Compound, Space group, Theory, N(E) within ~0.4 eV of E_F [states/eV per atom]
HfTi4C2N3, R3m, DFT-PBEsol, 0.327